| Crystal | Symmetry | Case | Theory | Maximum n-type power factor at 600 K (τ = 10 fs) [μW/(cm K²)] | Power factor S²σ at optimal hole doping at 600 K for a relaxation time of 10 fs [μW/(cm K²)] |
|---|---|---|---|---|---|
| cubic Tl₂PdCl₆ | No. 225 | temperature: 600, doping: 21 | a relaxation time of 10 fs in r2SCAN with spin-orbit coupling | 22.4 | 64.8 |
| tetragonal SnS₂ | No. 122 | temperature: 600, doping: 20 | a relaxation time of 10 fs in r2SCAN with spin-orbit coupling | 5.8 | 42.0 |